Simulation summary

We ran PBEsol on a single Ru adatom on Mo-substituted Cu(100) (Mo in 1/4 of the top layer) (remark: not checked against measurements; the added element's arrangement is assumed) and found that its activation energy for adatom hopping along the easiest direction is 1.078 eV and its exchange diffusion barrier with a surface atom is 0.831 eV.